Simulation summary

CH3F on p(2×2)-O/Ru(0001), 0.25 ML O in hcp hollows, molecular adsorption, coverage 0.99 nm⁻² | r²SCAN+rVV10 | shortest F-Ru bond length between adsorbate and surface: 2.33 Å | largest change in C–F bond distance upon adsorption: 0.038 Å | largest change in C–H bond distance upon adsorption: -0.004 Å